First-principles data

crystal & space group & functional & magnetic moment per atom [Bohr magnetons per atom] \\
\hline
hexagonal Zr$_{2}$Nb$_{2}$Al$_{3}$ & #191 & r2SCAN & 0.00 \\
rhombohedral Ni$_{4}$Pd$_{3}$Cu & #166 & r2SCAN & 0.51 \\
orthorhombic CsCuS & #63 & r²SCAN+rVV10 & 0.00 \\
trigonal InTa$_{2}$N$_{2}$ & #156 & r2SCAN & 0.10 \\
hexagonal Sc$_{3}$MoN$_{5}$ & #194 & r2SCAN & 0.00 \\
monoclinic Ga$_{2}$TaTe$_{5}$ & #14 & r²SCAN+rVV10 & 0.00 \\
triclinic NiTeSe$_{5}$ & #1 & r²SCAN+rVV10 & 0.00 \\
NbGe5 & I4/mcm & r2SCAN & 0.00 \\
Au2GaSi2 & P-3m1 & r2SCAN & 0.00 \\
orthorhombic VI$_{2}$ & #58 & r²SCAN+U+rVV10 & 1.00 \\
monoclinic Ir$_{2}$AsO$_{5}$ & #14 & r²SCAN+rVV10 & 0.00 \\
hexagonal SrAgNbO$_{4}$ & #188 & r2SCAN & 0.00 \\